When CO loss from adsorbed Ir(hfac)(CO)2, Ir(hfac)(CO)2* → Ir(hfac)(CO)* + CO*, on Ir(211) at an Al precoverage of 4.4 nm⁻² (1.82 nm² cell, hfac: hexafluoroacetylacetonate) is calculated with rev-vdW-DF2, the iridium-carbon distance in the activated complex (bond being broken) is 3.05 angstrom, the magnitude of the imaginary vibrational wavenumber at the saddle point, slab kept rigid is 160 cm-1, the Bader charge on the adsorbate in the transition state (net) is -2.34 e and the zero-point energy correction to the forward activation energy is -0.03 eV.